Q: What does r²SCAN give for the Hᵢ-Hf_Al complex in sapphire (Al₂O₃) (net spin moment: 1 μB for charge -1, 0 μB for charge -2, metastable defect configuration for charge -1) (remark: one vibration describes it poorly; such values missed their lab check)?
A: The Huang Rhys factor (charge -1, from the geometry of charge -2) is 52, the effective phonon energy (charge -1, along the -1/-2 configuration coordinate) is 27 meV, the Huang Rhys factor (charge -2, from the geometry of charge -1) is 34, the effective phonon energy (charge -2, along the -1/-2 configuration coordinate) is 41 meV and the emission width at 0 K (hole capture at charge -2) is 0.58 eV.